{"compound": "silicon carbodiimide nitride", "space_group": "Aea2", "system": "substitutional silver on the silicon site", "method": "HSE06", "remark": "less sure for a partly filled d or f shell; the host's gap may be too narrow", "transition level ε(2−/3−) measured from the VBM [eV]": 3.59, "transition level ε(2−/3−) measured down from the CBM [eV]": 2.19}
{"compound": "gallium nitride", "system": "substitutional phosphorus on the nitrogen site paired with a fluorine interstitial, μ_tot(q = +3) = 0 μB, μ_tot(q = +2) = 1 μB, q = +2 in a metastable atomic configuration", "method": "HISS", "remark": "it has rearranged away from the named sites; one charge is never the lowest (negative U); this method missed its lab check", "transition level ε(3+/2+) measured from the VBM [eV]": 2.85, "transition level ε(3+/2+) measured down from the CBM [eV]": 1.21}